First-principles data

Crystal; Space group; Functional; D(E) averaged from about 0.4 eV below to about 0.4 eV above EF [states/eV per atom]; Formation energy referenced to the P4/mmm phases of Ba2CuO2Se and Sr2CuO2Se [meV per atom]
tetragonal CuSrBaO2Se; No. 139; HSE06; 0.218; 14.59